First-principles data

With DFT-LDA, we obtain for orthorhombic RbTe (Pbam) a V/N of 35 Å3/atom.
With r²SCAN, we obtain for monoclinic AlGaS2Se (Cm) (-1.2% [010] uniaxial strain) an elastic strain energy of 1.129 meV atom⁻¹ and a stress along the uniaxial loading direction (positive for tension) of -1.257 GPa.
Calculations on monoclinic Ga2SSe2 (Cm) with DFT-LDA yield an enthalpy of formation of -0.6 eV/atom.
Calculations on VPt3 (Pm-3m) with HSE yield a density of states N(E) averaged over approximately EF ± 0.4 eV of 0.493 states/eV per atom, a spin polarisation in the vicinity of the Fermi level of 23.95 % and a largest local magnetic moment (spin contribution) of 1.916 μB. When VPt3 (phase not stated) is measured, the ordered moment is 1 μB (for V, 1.7 K, atomically ordered).
Calculations on B2 nickel monoaluminide (shear strain of +6.75% between the [001] and [110] directions) with HSE yield a softest optical mode frequency at q = 0 (negative if unstable) of 248.1 cm-1.
Calculations on orthorhombic AlNbRu3Ti (Amm2) with PET-MAD-S 1.6 (machine-learned potential) yield a compression modulus of 195 GPa.
With AM05, we obtain for orthorhombic B4V (Immm) a density of states N(E) averaged over approximately EF ± 0.2 eV of 0.306 states/eV per atom.
Calculations on tetragonal Co2Cu2NiPt (P4/mmm) (biaxial ε∥ = +0.5%, (001) plane) with SevenNet-l3i5 (machine-learned potential) yield an elastic strain energy of 0.271 meV atom⁻¹ and a half-trace of the in-plane stress tensor (compression negative) of 0.713 GPa.
With optB88-vdW, we obtain for A15 SiTa3 (Pm-3n) an enthalpy of formation of -0.2 eV/atom. In the lab, SiTa3 (P42/n) shows a formation enthalpy of -154 kJ/mol, or -0.399 eV/atom (298 K).
With HSE, we obtain for monoclinic Cu4GeHg2S8Si (Pm) (-0.5% [100] uniaxial strain) a V/N of 20 Å3/atom.
Calculations on tetragonal Al4As3InN2 (I-4m2) with rVV10 yield a V/N of 19 Å3/atom.
With r²SCAN, we obtain for rhombohedral AlN2Sc (R-3m) (under 4 GPa pressure) a calculated bandgap of 1.1 eV.
With GGA-PBEsol, we obtain for GdTeSe2O (P4/nmm) a softest optical mode frequency at q = 0 (negative if unstable) of 35.49 cm-1.
With HSE, we obtain for Ca2Ag6AlGa3 (P-6m2) an enthalpy of formation of -0.2 eV/atom.
Calculations on cubic AuCaSbSr (F-43m) with MACE-MPA-0 (machine-learned potential) yield a V/N of 29 Å3/atom.
Calculations on monoclinic Cu2MgSeSiTe3 (Cm) with PBEsol+U (remark: doubtful) yield an electron effective mass of 0.14 m_0.